Task: estimate the r2SCAN result for Cd3Al2Si3O12 (space group Ia-3d, #230).
Answer: bulk modulus 181 GPa